DFT results

[DFT-LDA] monoclinic HfTiSi₂ (No. 11), (010)-oriented surface, film 7.4 angstroms in thickness (remark: doubtful: it includes the strain energy of another functional's geometry): surface energy per unit area = 2.27 J m⁻²
[WC] orthorhombic WMoGeSi₃ (No. 38), (010)-oriented surface, film 9.1 angstroms in thickness (remark: doubtful: it includes the strain energy of another functional's geometry): surface energy per unit area = 2.29 J m⁻²